Simulation summary

Within r²SCAN with spin–orbit coupling + Boltzmann transport with a constant mean free path, Y3Au2 in P4/mbm, #127 (r2SCAN lattice parameters and atomic positions) (remark: the same calculation in r2SCAN missed its lab check) is found to have an initial slope dρ_H/dB of the ordinary Hall resistivity for B ∥ a at 295 K (negative if electron-like) of 3.06 ×10⁻¹⁰ m³/C, a low-field ordinary R_H (295 K, H ∥ c) of 19.6 ×10⁻¹⁰ m³/C and a direction-averaged initial slope dρ_H/dB of the ordinary Hall resistivity at 295 K (negative if electron-like) of 8.56 ×10⁻¹⁰ m³/C.
Within HSE06 on r²SCAN+rVV10 geometries, cubic zinc-blende Al0.83Sc0.17N with 50% of the cations substituted by Ga (zero stress, one Ga24Al16Sc8N48 special quasirandom structure (SQS)) (remark: not checked against measurements) is found to have a total energy difference with respect to the wurtzite phase of 51.8 meV per formula unit.